First-principles data

According to DFT-r2SCAN, PtPdNi₂V in P2₁/m has a mean interband ε2 from 800 to 2500 nm of 73.
At the r²SCAN+rVV10 level, Bi₂PtBa in Cmmm shows a mean interband ε2 from 800 to 2500 nm of 24.